Calculations on rhombohedral Sn3HfS7Se (R3m) (biaxial ε_∥ = -2.4%, (0001) plane) with AM05 yield a computed VBM–CBM gap of 0.47 eV.
With SG4, we obtain for C11b MoGe2 (biaxial ε_∥ = -2.4%, (100) plane) a computed VBM–CBM gap of 0.00 eV. Measurements on unstrained MoGe2 (phase not stated) find a band gap of 0 eV (metallic, no gap).
With rVV10, we obtain for YHCl2 (P63/mmc) a volume per atom of 19.7 Å³ per atom.
With r2SCAN0, we obtain for monoclinic ordered RuAs1.5P0.5 (Pm) (biaxial ε_∥ = +2.4%, (001) plane) a computed VBM–CBM gap of 1.56 eV.